Compound  Space group  Case  Functional  Remark  Log10 of the permeability in atoms/(m s) (100 °C)  Log10 of the permeability in atoms/(m s) (400 °C)  Log10 of the permeability in atoms/(m s) (800 °C)
Pt  Fm-3m  F migration by the interstitial mechanism, under 1 bar each of HF and H2, as if the solution stayed dilute and no compound formed  RPBE + harmonic transition-state theory on rescaled r2SCAN geometries and vibrations  not checked against measurements; run without spin, though r2SCAN would give the crystal moments  -61.5  -25.9  -9.4
cubic iridium  Fm-3m  interstitial He (He_i) diffusion, at 1 bar He, assuming a dilute solution and no compound formation  r2SCAN + harmonic transition-state theory  not checked against measurements  -76.2  -34.9  -15.9
TaB2  P6/mmm  H migration by the interstitial mechanism, no tunneling, in the fastest direction, within the (001) plane, under 1 bar of H2, as if the solution stayed dilute and no compound formed  r2SCAN+rVV10 + harmonic transition-state theory on rescaled r2SCAN geometries and vibrations  not checked against measurements; the real crystal is probably full of vacancies, unlike this ideal one  -23.1  -4.4  4.3
tetragonal titanium aluminide  P4/mmm  interstitial P (P_i) diffusion, PH3/H2 atmosphere with 1 bar of each gas, along the fastest direction [001], extrapolated from the dilute regime assuming no compound forms  r2SCAN+rVV10 + harmonic transition-state theory on rescaled r2SCAN geometries and vibrations  not checked against measurements; run without spin, though r2SCAN would give the crystal moments  -9.5  5.3  12.2